DFT results

InGaZnO$_4$ in a low-density amorphous state at 5.24 g/cm³, Zn atom (bonded to 4 O; 3.61 Å from the defect) at interstitial H (charge +1; as a hydroxyl; nearest metals Zn at 2.4 Å, In at 2.6 Å, In at 2.9 Å, In at 3.1 Å and Ga at 3.2 Å)
functional: r2SCAN
remark: such values missed their lab check; a learned potential made the glass
C_Q(⁶⁷Zn): -12.0 MHz
asymmetry parameter η of the electric field gradient tensor: 0.83